Simulation summary

r2SCAN shifted to the HSE06 gap + SOC run on PbC4N6 (Pnma, No. 62) finished: refractive index along the a axis at 589 nm = 2.39, refractive index at 589 nm for light polarized along b = 1.72, index of refraction along c at a wavelength of 589 nm = 1.96
r2SCAN shifted to the HSE06 gap run on Rb3PuF6 (P21/c, No. 14) finished: n(589 nm) at 12° from c = 1.44, refractive index at 589 nm for light polarized along b = 1.45, refractive index at 589 nm in a direction 23° from the a axis = 1.45
r2SCAN+U shifted to the HSE06 gap run on CrTi3Sb2(PO4)6 (P1, No. 1) finished: refractive index at 589 nm for light polarized nearly perpendicular to the ab plane = 1.37, index of refraction at 589 nm along a principal axis tilted 25° from b = 1.84, refractive index at 589 nm in a direction 54° from the a axis = 1.88
r2SCAN+rVV10 shifted to the HSE06 gap run on AgAu2F12 (P-1, No. 2) finished: refractive index at 589 nm in a direction 44° from the a axis = 1.98, n(589 nm) at 53° from c = 2.09, index of refraction at 589 nm along a principal axis tilted 41° from b = 2.14